{"compound": "rutile TiO2 with 1 In for Ti and 1 Ta for Ti in 8 formula units", "system": "lowest arrangement found, stress-free, space group P1, the ideal rutile cell's axes a ≤ b", "method": "r²SCAN+rVV10", "remark": "not checked against measurements; functionals give different space groups; undoped rutile TiO2 comes out much too soft; includes local shifts around the defects", "mean polar displacement of Ti along a [Å]": 0.015, "mean polar displacement of Ti along b [Å]": 0.030, "mean polar displacement of Ti along c [Å]": 0.015}
{"compound": "Ba-doped anatase TiO₂ with 1 Ba substituting for Ti and 1 oxygen vacancy per 12 formula units", "system": "lowest arrangement found, stress-free, space group P1, the ideal anatase cell's axes a ≤ b", "method": "LDA", "remark": "not checked against measurements; the anatase cell is partly reconstructed; includes local shifts around the defects", "mean polar displacement of Ti along a [Å]": 0.057, "mean polar displacement of Ti along b [Å]": 0.002, "mean polar displacement of Ti along c [Å]": 0.041}
{"compound": "rutile TiO2 with 1 Be for Ti and 1 O vacancy in 12 formula units", "system": "lowest arrangement found, stress-free, space group P1, the ideal rutile cell's axes a ≤ b", "method": "LDA", "remark": "not checked against measurements; undoped rutile TiO2 comes out much too soft; includes local shifts around the defects", "mean polar displacement of Ti along a [Å]": 0.003, "mean polar displacement of Ti along b [Å]": 0.000, "mean polar displacement of Ti along c [Å]": 0.052}
{"compound": "rutile TiO₂ with 1 Sr_Ti and 1 V_O per 8-f.u. cell", "system": "lowest arrangement found, stress-free, space group Cm, the ideal rutile cell's axes a ≤ b", "method": "r²SCAN+rVV10", "remark": "not checked against measurements; undoped rutile TiO2 comes out much too soft; includes local shifts around the defects", "mean polar displacement of Ti along a [Å]": 0.012, "mean polar displacement of Ti along b [Å]": 0.012, "mean polar displacement of Ti along c [Å]": 0.011, "ionic polarization from formal charges [μC/cm²]": 3.5}
{"compound": "anatase TiO₂:Sc,V (1 Sc and 1 V at Ti sites, 16-formula-unit cell)", "system": "lowest arrangement found, stress-free, space group P1, the ideal anatase cell's axes a ≤ b", "method": "LDA", "remark": "not checked against measurements; includes local shifts around the defects", "mean polar displacement of Ti along a [Å]": 0.006, "mean polar displacement of Ti along b [Å]": 0.004, "mean polar displacement of Ti along c [Å]": 0.001}
{"compound": "anatase TiO2 with 2 Sc for Ti and 2 Cl for O in 8 formula units", "system": "lowest arrangement found, stress-free, space group P1, the ideal anatase cell's axes a ≤ b", "method": "PBEsol", "remark": "not checked against measurements; includes local shifts around the defects", "mean polar displacement of Ti along a [Å]": 0.077, "mean polar displacement of Ti along b [Å]": 0.001, "mean polar displacement of Ti along c [Å]": 0.002, "ionic polarization from formal charges [μC/cm²]": 3.5}
{"compound": "rutile TiO₂ with 1 Ti replaced by La and 1 by Ta in a supercell of 8 formula units", "system": "lowest arrangement found, stress-free, space group P1, the ideal rutile cell's axes a ≤ b", "method": "r²SCAN+rVV10", "remark": "not checked against measurements; the rutile cell is partly reconstructed; undoped rutile TiO2 comes out much too soft; includes local shifts around the defects", "mean polar displacement of Ti along a [Å]": 0.090, "mean polar displacement of Ti along b [Å]": 0.095, "mean polar displacement of Ti along c [Å]": 0.045}
{"compound": "TiO₂ in the rutile structure with Y on 2 of the Ti sites and Li on 2 of the interstitial sites in 8 formula units", "system": "lowest arrangement found, stress-free, space group C2, the ideal rutile cell's axes a ≤ b", "method": "LDA", "remark": "not checked against measurements; functionals disagree on how polar it is; undoped rutile TiO2 comes out much too soft; includes local shifts around the defects", "mean polar displacement of Ti along a [Å]": 0.000, "mean polar displacement of Ti along b [Å]": 0.000, "mean polar displacement of Ti along c [Å]": 0.040}
{"compound": "La/Al co-doped SrTiO₃ perovskite (1 La replacing Sr and 1 Al replacing Ti per 4 f.u.)", "system": "lowest arrangement found, (001) film at +2% biaxial strain, space group P1, pseudocubic axes a ≤ b", "method": "PBEsol", "remark": "not checked against measurements; functionals disagree on how polar it is; for one orientation of the dopants; omits the quantum motion that keeps real SrTiO3 non-polar; includes local shifts around the defects", "mean polar displacement of Ti along a [Å]": 0.047, "mean polar displacement of Ti along b [Å]": 0.065, "mean polar displacement of Ti along c [Å]": 0.006}
{"compound": "gadolinium- and fluorine-doped TiO₂ anatase (1 Gd in place of titanium and 1 F in place of oxygen in 8 formula units)", "system": "lowest arrangement found, stress-free, space group Cm, the ideal anatase cell's axes a ≤ b", "method": "r²SCAN+rVV10", "remark": "not checked against measurements; includes local shifts around the defects", "mean polar displacement of Ti along a [Å]": 0.018, "mean polar displacement of Ti along b [Å]": 0.000, "mean polar displacement of Ti along c [Å]": 0.058}
{"compound": "rutile TiO₂ with 2 Lu_Ti and 1 V_O per 8-f.u. cell", "system": "lowest arrangement found, stress-free, space group Imm2, the ideal rutile cell's axes a ≤ b", "method": "PBEsol", "remark": "not checked against measurements; undoped rutile TiO2 comes out much too soft; includes local shifts around the defects", "mean polar displacement of Ti along a [Å]": 0.073, "mean polar displacement of Ti along b [Å]": 0.073, "mean polar displacement of Ti along c [Å]": 0.000, "ionic polarization from formal charges [μC/cm²]": 9.9}
{"compound": "rutile TiO₂ supercell (8 formula units) with 1 Si substituting for Ti", "system": "(110) film clamped to the lattice of MoO2, space group Cm, the ideal rutile cell's axes a ≤ b", "method": "r²SCAN+rVV10", "remark": "not checked against measurements; for one orientation of the dopants; undoped rutile TiO2 comes out much too soft; includes local shifts around the defects", "mean polar displacement of Ti along a [Å]": 0.024, "mean polar displacement of Ti along b [Å]": 0.024, "mean polar displacement of Ti along c [Å]": 0.006}
{"compound": "La/Al co-doped SrTiO₃ perovskite (1 La replacing Sr and 1 Al replacing Ti per 4 f.u.)", "system": "lowest arrangement found, (001) film clamped to the lattice of LaNiO3, space group P2, pseudocubic axes a ≤ b", "method": "r²SCAN+rVV10", "remark": "not checked against measurements; for one orientation of the dopants; omits the quantum motion that keeps real SrTiO3 non-polar; includes local shifts around the defects", "mean polar displacement of Ti along a [Å]": 0.000, "mean polar displacement of Ti along b [Å]": 0.000, "mean polar displacement of Ti along c [Å]": 0.009, "ionic polarization from formal charges [μC/cm²]": 0.1}
{"compound": "rutile TiO₂ supercell (8 formula units) with 1 Pb substituting for Ti and 2 F for O", "system": "lowest arrangement found, stress-free, space group Imm2, the ideal rutile cell's axes a ≤ b", "method": "r²SCAN+rVV10", "remark": "not checked against measurements; undoped rutile TiO2 comes out much too soft; includes local shifts around the defects", "mean polar displacement of Ti along a [Å]": 0.011, "mean polar displacement of Ti along b [Å]": 0.011, "mean polar displacement of Ti along c [Å]": 0.000, "ionic polarization from formal charges [μC/cm²]": 5.2}
{"compound": "anatase TiO₂:Ce (4 Ce_Ti per 8 f.u.)", "system": "one quasi-random cell, stress-free, space group P21, the ideal anatase cell's axes a ≤ b", "method": "PBEsol", "remark": "not checked against measurements; the anatase cell is probably only metastable; the anatase cell is partly reconstructed; functionals disagree on how polar it is; includes local shifts around the defects", "mean polar displacement of Ti along a [Å]": 0.109, "mean polar displacement of Ti along b [Å]": 0.109, "mean polar displacement of Ti along c [Å]": 0.000, "ionic polarization from formal charges [μC/cm²]": 8.3}
{"compound": "anatase TiO2 with 1 Ca for Ti and 1 O vacancy in 8 formula units", "system": "lowest arrangement found, stress-free, space group Cm, the ideal anatase cell's axes a ≤ b", "method": "r²SCAN+rVV10", "remark": "not checked against measurements; the anatase cell is probably only metastable; includes local shifts around the defects", "mean polar displacement of Ti along a [Å]": 0.000, "mean polar displacement of Ti along b [Å]": 0.028, "mean polar displacement of Ti along c [Å]": 0.006}
{"compound": "perovskite SrTiO3 with 5 Ca for Sr in 8 formula units", "system": "one quasi-random cell, stress-free, space group Pm, pseudocubic axes a ≤ b ≤ c", "method": "PBEsol", "remark": "not checked against measurements; the perovskite cell's tilts and polarity may come from its cation order; omits the quantum motion that keeps real SrTiO3 non-polar; includes local shifts around the defects", "mean polar displacement of Ti along a [Å]": 0.000, "mean polar displacement of Ti along b [Å]": 0.067, "mean polar displacement of Ti along c [Å]": 0.057}
{"compound": "rutile TiO2 with 1 Mg for Ti and 1 O vacancy in 8 formula units", "system": "lowest arrangement found, (101) film clamped to the lattice of SnO2, space group P1, the ideal rutile cell's axes", "method": "r²SCAN+rVV10", "remark": "not checked against measurements; for one orientation of the dopants; undoped rutile TiO2 comes out much too soft; includes local shifts around the defects", "mean polar displacement of Ti along a [Å]": 0.072, "mean polar displacement of Ti along b [Å]": 0.016, "mean polar displacement of Ti along c [Å]": 0.090}
{"compound": "aluminum- and chlorine-doped TiO₂ anatase (1 Al in place of titanium and 1 Cl in place of oxygen in 8 formula units)", "system": "lowest arrangement found, stress-free, space group P1, the ideal anatase cell's axes a ≤ b", "method": "r²SCAN+rVV10", "remark": "not checked against measurements; includes local shifts around the defects", "mean polar displacement of Ti along a [Å]": 0.042, "mean polar displacement of Ti along b [Å]": 0.023, "mean polar displacement of Ti along c [Å]": 0.053}
{"compound": "rutile TiO₂ supercell (16 formula units) with 1 Ba substituting for Ti and 2 F for O", "system": "lowest arrangement found, stress-free, space group P1, the ideal rutile cell's axes a ≤ b", "method": "PBEsol", "remark": "not checked against measurements; the rutile cell is partly reconstructed; the rutile cell can't hold a distortion that may lower it; undoped rutile TiO2 comes out much too soft; includes local shifts around the defects", "mean polar displacement of Ti along a [Å]": 0.007, "mean polar displacement of Ti along b [Å]": 0.074, "mean polar displacement of Ti along c [Å]": 0.043}
{"compound": "Nb/N co-doped SrTiO₃ perovskite (1 Nb replacing Ti and 1 N replacing O per 8 f.u.)", "system": "lowest arrangement found, stress-free, space group P1, pseudocubic axes a ≤ b ≤ c", "method": "LDA", "remark": "not checked against measurements; omits the quantum motion that keeps real SrTiO3 non-polar; includes local shifts around the defects", "mean polar displacement of Ti along a [Å]": 0.032, "mean polar displacement of Ti along b [Å]": 0.026, "mean polar displacement of Ti along c [Å]": 0.060}
{"compound": "rutile TiO₂ with 2 Sc_Ti and 1 V_O per 8-f.u. cell", "system": "lowest arrangement found, (110) film at +2% biaxial strain, space group Imm2, the ideal rutile cell's axes a ≤ b", "method": "r²SCAN+rVV10", "remark": "not checked against measurements; functionals disagree on whether it's polar; for one orientation of the dopants; undoped rutile TiO2 comes out much too soft; includes local shifts around the defects", "mean polar displacement of Ti along a [Å]": 0.042, "mean polar displacement of Ti along b [Å]": 0.042, "mean polar displacement of Ti along c [Å]": 0.000, "ionic polarization from formal charges [μC/cm²]": 5.4}
{"compound": "rutile TiO₂ with 1 Ti replaced by Al and 1 by Ta in a supercell of 8 formula units", "system": "lowest arrangement found, (110) film clamped to the lattice of IrO2, space group Cm, the ideal rutile cell's axes a ≤ b", "method": "r²SCAN+rVV10", "remark": "not checked against measurements; for one orientation of the dopants; undoped rutile TiO2 comes out much too soft; includes local shifts around the defects", "mean polar displacement of Ti along a [Å]": 0.039, "mean polar displacement of Ti along b [Å]": 0.039, "mean polar displacement of Ti along c [Å]": 0.139}
{"compound": "rutile TiO₂ with 2 Sc_Ti and 1 V_O per 8-f.u. cell", "system": "lowest arrangement found, (101) film clamped to the lattice of RuO2, space group P1, the ideal rutile cell's axes", "method": "r²SCAN+rVV10", "remark": "not checked against measurements; undoped rutile TiO2 comes out much too soft; includes local shifts around the defects", "mean polar displacement of Ti along a [Å]": 0.048, "mean polar displacement of Ti along b [Å]": 0.047, "mean polar displacement of Ti along c [Å]": 0.001, "ionic polarization from formal charges [μC/cm²]": 7.1}
{"compound": "SrTiO₃ (perovskite, 8 f.u.) with Y-for-Ti substitution (×2) and O vacancy (×1)", "system": "lowest arrangement found, stress-free, space group P1, pseudocubic axes a ≤ b ≤ c", "method": "PBEsol", "remark": "not checked against measurements; omits the quantum motion that keeps real SrTiO3 non-polar; includes local shifts around the defects", "mean polar displacement of Ti along a [Å]": 0.078, "mean polar displacement of Ti along b [Å]": 0.018, "mean polar displacement of Ti along c [Å]": 0.082}
{"compound": "La/N co-doped SrTiO₃ perovskite (1 La replacing Sr and 1 N replacing O per 4 f.u.)", "system": "lowest arrangement found, stress-free, space group P1, pseudocubic axes a ≤ b ≤ c", "method": "LDA", "remark": "not checked against measurements; omits the quantum motion that keeps real SrTiO3 non-polar; includes local shifts around the defects", "mean polar displacement of Ti along a [Å]": 0.011, "mean polar displacement of Ti along b [Å]": 0.031, "mean polar displacement of Ti along c [Å]": 0.004}
{"compound": "a (110) superlattice of perovskite SrTiO3 and CaZrO3", "system": "1 and 1 cation planes in turn, stress-free, space group Ccc2, pseudocubic axes a ≤ b", "method": "LDA", "remark": "not checked against measurements; omits the quantum motion that keeps real SrTiO3 non-polar", "mean polar displacement of Ti along a [Å]": 0.000, "mean polar displacement of Ti along b [Å]": 0.000, "mean polar displacement of Ti along c [Å]": 0.225}
{"compound": "anatase polymorph of TiO₂ doped substitutionally with 1 Sc (for Ti) and interstitially with 1 H per 16 formula units", "system": "lowest arrangement found, stress-free, space group Pm, the ideal anatase cell's axes a ≤ b", "method": "PBEsol", "remark": "not checked against measurements; includes local shifts around the defects", "mean polar displacement of Ti along a [Å]": 0.013, "mean polar displacement of Ti along b [Å]": 0.000, "mean polar displacement of Ti along c [Å]": 0.004, "ionic polarization from formal charges [μC/cm²]": 1.2}
{"compound": "anatase TiO2 with 1 In for Ti and 1 interstitial H in 8 formula units", "system": "lowest arrangement found, stress-free, space group Cm, the ideal anatase cell's axes a ≤ b", "method": "r²SCAN+rVV10", "remark": "not checked against measurements; includes local shifts around the defects", "mean polar displacement of Ti along a [Å]": 0.020, "mean polar displacement of Ti along b [Å]": 0.000, "mean polar displacement of Ti along c [Å]": 0.010, "ionic polarization from formal charges [μC/cm²]": 1.1}
{"compound": "rutile TiO2 with 2 Y for Ti and 2 interstitial H in 8 formula units", "system": "lowest arrangement found, stress-free, space group Ima2, the ideal rutile cell's axes a ≤ b", "method": "r²SCAN+rVV10", "remark": "not checked against measurements; undoped rutile TiO2 comes out much too soft; includes local shifts around the defects", "mean polar displacement of Ti along a [Å]": 0.028, "mean polar displacement of Ti along b [Å]": 0.028, "mean polar displacement of Ti along c [Å]": 0.000, "ionic polarization from formal charges [μC/cm²]": 4.9}
{"compound": "periodic anatase TiO₂/ZrO₂ (001) heterostructure", "system": "1 and 1 cation planes in turn, stress-free, space group C2, the ideal anatase cell's axes a ≤ b", "method": "LDA", "remark": "not checked against measurements", "mean polar displacement of Ti along a [Å]": 0.096, "mean polar displacement of Ti along b [Å]": 0.096, "mean polar displacement of Ti along c [Å]": 0.000}
{"compound": "La/Al co-doped SrTiO₃ perovskite (1 La replacing Sr and 1 Al replacing Ti per 4 f.u.)", "system": "lowest arrangement found, (111) film clamped to the lattice of SrRuO3, space group P1, pseudocubic axes a ≤ b ≤ c", "method": "LDA", "remark": "not checked against measurements; functionals disagree on how polar it is; for one orientation of the dopants; omits the quantum motion that keeps real SrTiO3 non-polar; includes local shifts around the defects", "mean polar displacement of Ti along a [Å]": 0.002, "mean polar displacement of Ti along b [Å]": 0.012, "mean polar displacement of Ti along c [Å]": 0.005}